First-principles data

* ordered Ta0.5Nb0.5Te2 [P2/m, #10]: r²SCAN+rVV10 (remark: the magnetic order is undecided) magnetic moment per atom 0.1 μ_B/atom
* NaTl2Sn [Fm-3m, #225]: r2SCAN magnetic moment per atom 0.0 μ_B/atom
* ordered Ba0.5Sr1.5Pt [P-3m1, #164]: r2SCAN magnetic moment per atom 0.0 μ_B/atom
* KSnF3 [Pnma, #62]: r²SCAN+rVV10 magnetic moment per atom 0.0 μ_B/atom
* Y2Zr3O9 [P1]: r2SCAN magnetic moment per atom 0.0 μ_B/atom
* ZnThTeO6 [Pna21]: HSE06 magnetic moment per atom 0.0 μ_B/atom
* CaMgPd [Pnma, #62]: r2SCAN magnetic moment per atom 0.0 μ_B/atom
* ZrPt3 [I4/mmm]: r2SCAN magnetic moment per atom 0.0 μ_B/atom
* epsilon-Au3In: r2SCAN magnetic moment per atom 0.0 μ_B/atom
* Sr2InGe [Amm2, #38]: r²SCAN+rVV10 magnetic moment per atom 0.0 μ_B/atom
* InTaS2 [P-6m2, #187]: rev-vdW-DF2 magnetic moment per atom 0.0 μ_B/atom
* Ca2HoBiO6 [R3, #146]: r2SCAN (remark: 4f moments left out) magnetic moment per atom 0.0 μ_B/atom
* Tl2TeO3 [P21/c]: r2SCAN magnetic moment per atom 0.0 μ_B/atom
* HgGaF4 [P2_1/c, #14]: r2SCAN magnetic moment per atom 0.0 μ_B/atom
* Ho2Yb7O10 [Cmcm]: r2SCAN (remark: 4f moments left out) magnetic moment per atom 0.0 μ_B/atom
* RbZnAlP2 [P3m1, #156]: r2SCAN magnetic moment per atom 0.0 μ_B/atom
* Be2Sb2O5 [C2/c, #15]: r2SCAN magnetic moment per atom 0.0 μ_B/atom
* SbF3 [R-3, #148]: r²SCAN+D4 magnetic moment per atom 0.0 μ_B/atom
* YCBr [C2/m]: r²SCAN+rVV10 magnetic moment per atom 0.0 μ_B/atom
* SrThAu2Ge2 [P-3m1, #164]: PBEsol magnetic moment per atom 0.0 μ_B/atom
* K2GaAlTe4 [P4_2/mcm, #132]: r²SCAN+rVV10 magnetic moment per atom 0.0 μ_B/atom
* LiPdAlSi [F-43m, #216]: r2SCAN magnetic moment per atom 0.0 μ_B/atom
* In2Se2S [I4_1md, #109]: r2SCAN magnetic moment per atom 0.0 μ_B/atom
* RuIrO4 [Cmmm, #65]: r2SCAN magnetic moment per atom 0.0 μ_B/atom